DFT results

CoRuHfSc (F-43m) was studied in r2SCAN meta-GGA, where its dimensionless electron–phonon coupling λel-ph equals 0.065 and its electron mean free path λ (300 K) equals 43.45 nm.
Within GGA-PBEsol, Sc3TiRh2 (P4mm) is found to have a heat of formation of -0.6 eV per atom.
Hg4SeS3 (P-43m) was studied in PET-OMat-S (machine-learned potential), where its energy of mixing ΔE_mix (reference states: HgSe and HgS, both in space group F-43m) equals 3.731 meV per atom.
Within GGA-PBEsol, PbGe3Si2N8 (R-3m) (remark: doubtful: two programs disagree under PBEsol) is found to have a heat of formation of 0.0 eV per atom.
AlMn (Pm-3m) (ε_biax = +1% in the (111) plane) was studied in r2SCAN meta-GGA, where its lattice constant a equals 3.055 Å, its calculated density equals 4.773 g/cm^3, its average nearest-neighbour interatomic distance equals 2.624 Å, its shortest Al–neighbor distance in the first coordination shell equals 2.624 Å, its maximum distance from Al to its first-shell neighbors equals 2.653 Å and its out-of-plane strain ε⊥ for the (111) orientation equals -0.214 %. In the lab, unstrained AlMn (CsCl type, Pm-3m) shows a = 2.98 Å. In the lab, unstrained AlMn (τ (L1_0), P4/mmm) shows a density of 5.2 g/cm³.
BaSF (C2/m) was studied in AFQMC, where its atomisation energy per atom equals 4.865 eV per atom.
CdSrBaTeO6 (Cm) (lattice parameters set to BaSrZnTeO6 values) was studied in r2SCAN meta-GGA, where its lowest optical-branch frequency at the BZ center (negative for an imaginary mode) equals 20.07 1/cm, its average ε∞ equals 3.940 and its n∞ (orientational average) equals 1.985.
Within GGA-PBEsol, CaBa4Se5 (I4/mmm) is found to have a directionally averaged hole effective mass (harmonic mean) of 0.473 m0, a shear modulus (VRH average) of 23.69 GPa, an E_Hill of 59.69 GPa, a single-crystal elastic constant C11 of 70.98 GPa and a single-crystal elastic constant C12 of 38.73 GPa.